Calculated properties

r²SCAN+rVV10 predicts that the Ni3Sn-type InTi₃ (0001) surface has a work function Φ of 4.5 eV.

r2SCAN meta-GGA gives Th₃Hg₂C (thorium mercury carbide) in Pmmn, No. 59 a formation energy per atom of -0.4 eV/atom.

r²SCAN, from the optical spectrum gives Co13Ga3 in Amm2 an intraband plasma frequency of 4.38 eV.

HSE06, of the electrons alone, at long wavelengths gives SmB3O6 in C2/c a birefringence magnitude of 0.084 and a RI of 1.741.

Boltzmann equation in r²SCAN gives Na₃Cd₂Cl₇ (sodium cadmium chloride) in Cmc2₁, No. 36 a r2SCAN Boltzmann-equation mean phonon linewidth relative to frequency at 300 K of 12.49 %.

r2SCAN meta-GGA gives the Mg-Ag-In compound MgAg₂In₃ in P-4m2, No. 115 a ρ_calc of 6.91 g/cm³, a signed distance to the hull of all other phases (positive above) of 21 meV atom⁻¹, a cohesive energy of 2.53 eV/atom and an electronic DOS g(EF) of 0.36 per eV per atom.

r²SCAN+U gives Ni₂Mn₃O₈ (nickel manganese oxide) in R-3m, No. 166 (temperature: 300) a Γ_4ph/Γ_total of heat-carrying phonons at 300 K (r2SCAN+U, BTE) of 3.6 % and a r2SCAN+U BTE phonon MFP at 50% thermal conductivity accumulation at 300 K of 54.1 nm.

HSEsol predicts that AsClF2 in Ama2 has a magnetic moment of 0.0 μ_B/atom.

r2SCAN meta-GGA predicts that the (111) surface of ScHf3 in Cmcm has a specific surface energy of 2.0 J m-2.

r2SCAN meta-GGA gives Cr₃BO₆ in Pnma, No. 62 (remark: without scattering by spins) a lattice thermal conductivity along the a axis at 300 K from the Boltzmann transport equation with r2SCAN of 32.67 W m-1 K-1, a b-axis lattice thermal conductivity at 300 K from the Boltzmann transport equation with r2SCAN of 33.48 W m-1 K-1, a c-axis κ_lat at 300 K from first-principles Boltzmann transport (r²SCAN) of 35.94 W m-1 K-1, an average LTC at 300 K excluding isotope scattering, from r2SCAN Boltzmann transport calculations of 34.59 W m-1 K-1 and a κL along the highest-κ direction at 300 K (r2SCAN, BTE) of 35.94 W m-1 K-1.

r²SCAN, with independent particles gives Ti₄O (titanium oxide) in Pmmm, No. 47 a k_film(193 nm) of 1.77 and a refractive index n of the film at 193 nm of 0.86.

r²SCAN, with independent particles predicts that V12CuGe3 in Pmmm has a k_film(365 nm) of 3.25 and a refractive index n of the film at 365 nm of 2.49.

phonons alone in r²SCAN, at 300 K predicts that Hf₄GaC₂ (hafnium gallium carbide) in Cmcm, No. 63 has an electron λ_mfp (300 K, r2SCAN) of 5.3 nm.

r²SCAN, harmonic predicts that Ni₃Ge₄ (nickel germanide) in C2/m, No. 12 has a square root of the one-axis MSD of germanium atoms at 298 K calculated with the r²SCAN functional of 0.0818 Å.

r2SCAN meta-GGA predicts that the (0001) face of Ba₄Ta₂O₉ (barium tantalum oxide) in P-3c1, No. 165 has an ionisation energy of 2.0 eV.

r2SCAN meta-GGA gives Th₂CoC (thorium cobalt carbide) in Cmcm, No. 63 a formation energy per atom of -0.3 eV/atom.

r2SCAN meta-GGA gives Ni3Pd4 in C2/m a vF (rms) of 3.68 10⁵ m/s, a ħω_p,a of 5.34 eV, an intraband plasma frequency for b-axis polarisation of 5.01 eV and an intraband plasma frequency for c-axis polarisation of 5.19 eV.

HSE06 hybrid DFT predicts that Mg8ZnN6 in P63/mcm has a κL along a at 300 K (HSE06, BTE) of 6.90 W m-1 K-1, a κL along b at 300 K (BTE, HSE06) of 6.90 W m-1 K-1, a phonon thermal conductivity along c at 300 K from Boltzmann transport calculations with the HSE06 hybrid functional of 9.59 W m-1 K-1, a thermal-conductivity-weighted median phonon mean free path at 300 K from HSE06 BTE calculations of 51.0 nm, a HSE06-BTE average κ_lat at 300 K with no isotope scattering of 8.11 W m-1 K-1 and a τ_4ph⁻¹/τ_tot⁻¹ for heat-carrying phonons at T = 300 K (HSE06, Boltzmann equation) of 3.9 %.

r²SCAN+rVV10 gives the (100) surface of rock-salt CdS in Fm-3m a specific surface energy of 0.6 J m-2.

DD-r²SCANH with spin-orbit coupling gives SrWN₃ (strontium tungsten nitride) in P1, No. 1 an Eg^dir − Eg (DD-r2SCANH) of 0.28 eV.

r2SCAN meta-GGA predicts that Cd3ZnS4 in P-43m has a ρ_calc of 4.64 g/cm³, a signed distance to the hull of all other phases (positive above) of 13 meV atom⁻¹ and a cohesive energy of 2.89 eV/atom.

r²SCAN+rVV10 predicts that HfTeS in P3m1, No. 156 has a bandwidth of hyperbolic dispersion of 0.00 eV, a C* of 23, a L* colour parameter of 73, an a* value of 2, a CIE 1976 colour parameter b* of 23 and a planar-surface αs of 59 %.

r²SCAN with the gap of HSE06, with independent particles predicts that BiAuO₂ (bismuth gold oxide) in C2/c, No. 15 has a k_film(633 nm) of 0.00 and a refractive index n of the film at 633 nm of 2.34.

r²SCAN, quasi-harmonic to first order gives the Pd-Cu compound Pd₃Cu₁₃ in P4/mmm, No. 123 a mean linear thermal expansion coefficient at 300 K from r2SCAN of 14.27 10⁻⁶/K, a mean linear CTE (300–1000 K, r2SCAN) of 14.9 10⁻⁶/K, an average Grüneisen parameter at 300 K (r2SCAN) of 2.16 and a r2SCAN thermal pressure coefficient at 300 K of 6.99 MPa/K.